formula; symmetry; system; method; remark; result
AlFe2Si; Fm-3m; -; GGA-PBEsol; -; "crystallographic density D_x 6.471 g/cc; average nearest-neighbor distance ⟨d_NN⟩ 2.404 Å; cell length a 5.552 Å; mean bond length between the Al site and its 8 nearest neighbours 2.404 Å"
WMo2CrN4; P3m1; -1.5% biaxial strain in the (0001) plane; r²SCAN; doubtful; density of states within about 0.2 eV of the Fermi energy 0.427 states/eV per atom